Simulation summary

r2SCANh predicts that ZnBeGe2N4 (space group P-4m2) has a computed minimum vertical gap between the valence and conduction bands of 3.27 eV and a ρ of 5.64 g cm⁻³.
r2SCAN meta-GGA gives NaBe13 (space group Fm-3c) an E_f of 0.04 eV atom⁻¹.
r2SCAN meta-GGA gives Co3NiN (space group Pm-3m) a highest magnetic moment on any atom of 1.61 μ_B, a spontaneous magnetization of 1.31 T and an absolute value of the spin polarization at EF of 81 %.
DFT (PBE) gives H3B7O9 (space group R3) (no spin) a ρ of 0.72 g cm⁻³ and a crystal binding energy relative to isolated atoms of 6.00 eV atom⁻¹.